First-principles data

Compound  Space group  System  Theory  Result
Zr₃NbC₄  R-3m  +2% biaxial strain in the (0001) plane  LDA  electronic density of states near the Fermi level (within about 0.2 eV) 0.284 states/eV per atom
TiInP₂  P4/mmm  on the lattice of ScInP2  r2SCAN  electronic density of states near the Fermi level (within about 0.2 eV) 0.557 states/eV per atom; ⟨vF⟩ 4.232 10⁵ m/s; spin polarization near EF 72.21 %; maximum local spin moment 0.642 Bohr magnetons
PtS  P6₃/mmc  -  PBE  electronic density of states near the Fermi level (within about 0.2 eV) 0.554 states/eV per atom
InGa₂NAs₂  P3m1  -  PBEsol  electronic density of states near the Fermi level (within about 0.2 eV) 0.114 states/eV per atom